Calculated properties

crystal, symmetry, functional, result
C18N2S2Br2F10, P21/c, r2SCAN+rVV10, mean C Bader volume 8.5 Å³; mean N Bader volume 15.1 Å³; mean S Bader volume 25.1 Å³; mean Br Bader volume 34.5 Å³; mean F Bader volume 15.0 Å³
calcium palladium boride CaPd3B, "P2_1/m, no. 11", DFT-r2SCAN, mean Ca Bader volume 12.2 Å³; mean Pd Bader volume 19.4 Å³; mean B Bader volume 7.6 Å³
intermetallic NbNi4Ru, "F-43m, no. 216", DFT-r2SCAN, mean Nb Bader volume 12.7 Å³; mean Ni Bader volume 10.8 Å³; mean Ru Bader volume 16.1 Å³
intermetallic Zr2TiIr3, "Imma, no. 74", DFT-r2SCAN, mean Zr Bader volume 12.7 Å³; mean Ti Bader volume 8.8 Å³; mean Ir Bader volume 21.9 Å³